{"compound": "FeB-type TiSi", "system": "-1.5% uniaxial strain along [100]", "method": "PBEsol", "longest distance from Si to its first shell of neighbours [Å]": 2.721, "mean transverse strain [%]": 0.408}
{"compound": "AuCu3Sn4", "space_group": "#12", "system": "+1.6% biaxial strain in the (001) plane", "method": "rev-vdW-DF2", "calculated band gap [eV]": 0.00}
{"compound": "CsSrBr3", "space_group": "#62", "method": "PET-OMat-S (machine-learned potential)", "formation energy [eV per atom]": -2.17}
{"compound": "YTaBr7Cl", "space_group": "#1", "system": "+2.4% biaxial strain in the (100) plane", "method": "optB88-vdW", "calculated smallest direct gap [eV]": 1.442}
{"compound": "cubic perovskite SrTaO3", "space_group": "Pm-3m", "method": "PBEsol", "remark": "without LO-TO splitting", "highest zone-center phonon [cm⁻¹]": 646}
{"compound": "PbTiO2Se", "space_group": "#99", "method": "PBEsol", "bulk modulus [GPa]": 100}
{"compound": "Fe7Co", "space_group": "#12", "method": "MACE-MPA-0 (machine-learned potential)", "bulk modulus [GPa]": 214}
{"compound": "LiAuSb", "space_group": "#215", "method": "r²SCAN", "density of states within about 0.4 eV of the Fermi level [states/eV per atom]": 0.429, "energy relative to the F-43m order [meV/atom]": 94.90}
{"compound": "ordered Si0.5Ge0.5", "space_group": "#187", "method": "r²SCAN", "elastic Debye temperature [K]": 475.2}
{"compound": "ordered W0.5Mo0.5N", "space_group": "#15", "method": "AM05", "remark": "doubtful: it includes the strain energy of another functional's geometry", "energy relative to the Cm order [meV/atom]": 5.442}
{"compound": "Mo4STe7", "space_group": "Pm", "system": "+1.2% shear strain between [100] and [001]", "method": "rev-vdW-DF2", "mean distance to the nearest neighbour [Å]": 2.651, "shortest distance from Te to its first shell of neighbours [Å]": 2.719, "longest distance from Te to its first shell of neighbours [Å]": 2.757}
{"compound": "Rb2TaCl6", "space_group": "#225", "method": "r²SCAN", "remark": "without LO-TO splitting", "highest zone-center phonon [cm⁻¹]": 345}
{"compound": "Pd2GeSi", "space_group": "P21/m", "method": "PET-OMat-S (machine-learned potential)", "remark": "without LO-TO splitting", "highest zone-center phonon [cm⁻¹]": 334}
{"compound": "ordered In0.5Ga0.5N", "space_group": "#8", "system": "+1% uniaxial strain along [010]", "method": "GFN1-xTB (tight binding)", "volume [Å³ per atom]": 15.0}
{"compound": "ordered Ge0.3125Si0.6875", "space_group": "#6", "system": "+2% biaxial strain in the (010) plane", "method": "r²SCAN0", "calculated band gap [eV]": 1.46}
{"compound": "ordered CrI0.5Br2.5", "system": "2D sheet, +2% biaxial strain in its plane", "method": "HSEsol", "magnetic moment [μB per atom]": 0.75}